First-principles data

freestanding rutile-type TiO2 (P42/mnm) nanosheet with (101) faces and a thickness of 6 cation layers, 2×1 cell, with 2 × (O added as a peroxide) on each face per 50 Å² cell / LDA on r2SCAN+rVV10 geometries (remark: not checked against measurements; these methods wrongly put other TiO2 phases below rutile) / energy relative to the bulk rutile (P42/mnm) phase and free O2 at 0 K 327.0 meV per cation
the reaction SiO* → O* + Si* on Si-terminated IrSi(011) (axes b < a < c) / rev-vdW-DF2 (remark: not checked against measurements) / reaction energy (each species adsorbed separately) 1.36 eV
hydroxylated monoclinic HfO2(-111), with 2.3 terminal OH and 2.3 bridging OH per nm², reaction O-H* + MoCl5 → O-MoCl4* + HCl (first ligand exchange), 1.31 nm² cell / RPBE//r2SCAN+rVV10 (remark: not checked against measurements) / reaction energy (from the separated reactants to the separated products, at the best site found) -0.70 eV
BPSG (Si28B6P4O75 model, Si:B:P = 14:3:2), reaction P-O + H2 → P-H + H-O of one molecule with one P-O bond, at one 1.56 Å bond picked for a low transition state, with the attacked P bonded to 4 O, and the leaving O to 1 P and 1 Si at an angle of 152° to the bond / PBE0-D3(BJ) on r2SCAN+rVV10 geometries (remark: not checked against measurements; the glass is a bond-switching model) / energy of the molecule beside the bond before it reacts (relative to the free gas and the empty glass) 0.28 eV
β-Ga2O3 (C2/m, No. 12), vacancy-N pair (Vac(O)–N(O)), charge +2, spin 1/2, on the O site with 4 Ga at a mean 2.01 Å and the O site with 3 Ga at a mean 1.87 Å, about C1 symmetry, nucleus: Ga with 3 O at 1.84 to 1.87 Å and 1 N at 1.89 Å, 1.89 Å from the atom with the most spin / DD-PBE0 on HSE06 geometries (remark: the isotropic part lacks core polarization) / isotropic ⁶⁹Ga hyperfine coupling a -122 MHz / axial ⁶⁹Ga hyperfine coupling b (A∥ = a + 2b) 3.04 MHz
IrO2 (P42/mnm), H trapped at a vacancy of O / PBEsol on rescaled r2SCAN geometries (remark: not checked against measurements) / log10 of the vacancies per host atom needed to trap half of the H (100 °C) -12.7 / log10 of the vacancies per host atom needed to trap half of the H (400 °C) -7.1 / log10 of the vacancies per host atom needed to trap half of the H (800 °C) -4.6
hydroxylated m-ZrO2(-111) slab carrying 4.5 bridging OH per nm², MoCl5 adsorbed on a full inhibitor layer of butanethiol (bound by BuSH + OH* → C4H9S* + H2O; 3.0 per nm²), 1.33 nm² cell / transition-state theory on optB88-vdW//r2SCAN+rVV10 (remark: not checked against measurements; with estimated vibrations) / Arrhenius activation energy of molecular desorption (400 °C) 2.27 eV / log10 of the rate constant of molecular desorption in s⁻¹ (250 °C) -4.1 / log10 of the rate constant of molecular desorption in s⁻¹ (400 °C) 0.8 / log10 of the rate constant of molecular desorption in s⁻¹ (550 °C) 3.9
Cl on S's site in free-standing monolayer SnS (puckered) / r2SCAN+rVV10 (remark: depends on the cell's size; a carrier spreads over the cell; a lower bound, as the guest's own compounds aren't counted; not checked against measurements) / formation energy when neutral (Sn-rich, with Cl from Cl2 gas) -0.36 eV / formation energy when neutral (S-rich, with Cl from Cl2 gas) 0.41 eV
S at the coincidence interface of Ir(111) with N-terminated TiN(111), most stable site, one solute atom per 1.02 nm², matched at 16:13 surface cells, rotated by 13.9°, TiN strained by 0.8% and 0.8% / DFT-r2SCAN (remark: an idealized interface, with no sites tried inside the TiN) / shortest S-Ir distance from the solute 2.18 Å / shortest S-N distance from the solute 2.93 Å / Bader charge of the S solute -0.22 e / Voronoi volume of the S solute 17.3 Å³
amorphous SiO2 with 4.1 OH/nm², band of the symmetric Si-O stretch of O bonded to C and Si (mixed with the skeletal bend at Si bonded to C and three O; one mode per cell) at the reacting site after the step O-H* + SiPh(OMe)3 → O-SiPh(OMe)2* + MeOH, 1.5 nm² cell / DFT-PBEsol (remark: not checked against measurements; one small patch, and a learned potential made the glass; the product may have lower forms) / infrared intensity (per cell, field normal to the surface) 0.0 km/mol
SrTiO3–LaScO3 perovskite superlattice with (111) orientation, 3 and 1 cation planes in turn, stress-free, space group P1 / r2SCAN+rVV10 (remark: not checked against measurements; its symmetry isn't settled) / share of O in the valence band edge 0.96 / share of Ti in the conduction band edge 0.85 / share of O in the conduction band edge 0.06 / share of Sc in the conduction band edge 0.05
Mo(C6H6)2 adsorbed on 4H-SiC(0001) with monolayer OH termination of the top Si atoms, coverage 1.02 per nm², intact / r2SCAN+rVV10 (remark: the gap nearly closes, so it's sensitive to the cell and method; an idealized termination) / shortest nonbonded distance from adsorbate H to surface O 2.37 Å
freestanding MoS2 monolayer with adsorbed CF3, coverage 0.72 per nm², intact / r2SCAN+rVV10 (remark: not checked against measurements) / adsorption energy (negative if bound) -0.25 eV
interstitial N at the coincidence interface of Al3Sc(111) with two sheets of graphene, most stable interstitial site, one solute atom per 0.87 nm², matched at 3:16 surface cells, rotated by 30°, graphene strained by 1.8% and 1.8% / r2SCAN+rVV10 (remark: not checked against measurements; an idealized interface, with no sites tried inside the graphene) / segregation energy from an interstitial site in bulk Al3Sc (negative if bound) -0.61 eV
CH2C(O)CHC(CH2)O* → CH2C(O)CHC(CH)O* + H* on Pt(111) / r2SCAN+rVV10//rev-vdW-DF2 (remark: not checked against measurements) / reaction energy (each species adsorbed separately) 0.17 eV
diamond cubic Si (Fd-3m), Fe on Si's site, charge -1, spin 5/2, about Td symmetry / PBEsol on HSE06 geometries (remark: not a gapped ground state in this method) / net spin on all the Fe atoms 3.39 electrons / net spin on all the Si atoms 1.61 electrons